Compound, Functional, Remark, Energy of reaction with all species adsorbed separately [eV]
the reaction Al(C2H5)2Cl* → Al(C2H5)2* + Cl* on Al-terminated Ni2Al3(10-11), RPBE//rev-vdW-DF2, this method puts whole depositions too far uphill, -0.15
cyclo[C(CH2CO)CHCHCHCH]* → cyclo[C(CH2)CHCHCHCH]* + CO* on the Ir(100) surface, r²SCAN+rVV10//rev-vdW-DF2, not checked against measurements, -1.09